Calculated properties

(001)-oriented Ta₅C₄ surface (space group I4/m) | DFT-r2SCAN | work function 3.63 eV
Hf₅BN₄ (space group I4/m), neutral V_{N} defect, N-rich | DFT-r2SCAN | defect formation energy 3.73 eV
lanthanum oxysulfate (space group C2/c) | DFT-HSE06 | theoretical least direct gap 7.00 eV | theoretical band gap with spin-orbit coupling 6.78 eV; vs observed: band gap 5.3 eV (monoclinic)
K2Cd3GeP4 (space group Cm), (111) surface | DFT-r2SCAN | surface energy 0.28 J/m2
(201)-oriented LaNi₄Si surface (space group Cmmm), no spin | DFT-r2SCAN | work function 3.73 eV
(001)-oriented Hf₃Ge surface (space group P4₂/n) | DFT-r2SCAN | surface energy 1.97 J/m2
Lu3Co11B4 (space group P6/mmm) | DFT-r2SCAN (remark: the magnetic order is undecided) | net moment 0.59 μB/atom
Ba2CuCd (space group P63/mmc), (0001) surface | r2SCAN+rVV10 | work function 2.51 eV
VRh₄Pt₄ (space group I4/mmm) | DFT-r2SCAN | volume 14.3 Å³/atom
Nd₂HgO₄ (space group C2/m) | DFT-r2SCAN | density 7.85 g/cm³ | energy above competing phases -70 meV/atom
Hf₄MnN₂ (space group Cmcm) | DFT-r2SCAN | largest atomic moment 2.45 μB | magnetisation 0.00 T | size of the spin polarisation at Fermi level 0.00 % | lead of parallel spins over the best other order -88 meV per magnetic atom
fluorite calcium fluoride | DFT-r2SCAN | energy of formation -4.26 eV/atom; vs observed: formation enthalpy -1219.6 kJ/mol
RbInTe₂ (space group I4/mcm) | DFT-r2SCAN | shear modulus 11 GPa | Young's modulus 27 GPa
Hf₄C₃N (space group R3̄m) | r2SCAN+rVV10 | net moment 0.00 μB/atom
(110)-oriented Ca₃PdN surface (space group Pm3̄m) | r2SCAN+rVV10 | work function 2.66 eV
inverse spinel magnesium gallate (space group Imma) | DFT-r2SCAN | energy of formation -2.38 eV/atom
(101̄0)-oriented wurtzite zinc oxide surface (space group P6₃mc) | the study of adsorption in HSE06 (starting from r2SCAN's structures) (remark: at this coverage) | adsorption energy of H by HSE06 0.369 eV
Cd4BeSe5 (space group I-4), (210) surface | r2SCAN+rVV10 | surface energy 0.50 J/m2
(110)-oriented Nb₅Cu surface (space group P4/mmm) | DFT-r2SCAN | work function 4.49 eV
ThMoSi2 (space group Pnma) | r2SCAN+rVV10 | net moment 0.00 μB/atom
(100)-oriented iron arsenic sulfide surface (space group P2₁/c), no spin | DFT-r2SCAN | surface energy 1.27 J/m2
wolframite-type ScNbO4 (space group P2/c), (010) surface | r2SCAN+rVV10 | semilocal electron affinity 3.36 eV | semilocal ionisation energy 7.36 eV
Zr₅Al₃N (space group P6₃/mcm) | DFT-r2SCAN | net moment 0.00 μB/atom
ordered Sc₀.₁₂₅Al₀.₈₇₅N (space group Cm) | G0W0 from r2SCAN | theoretical band gap by G0W0 5.98 eV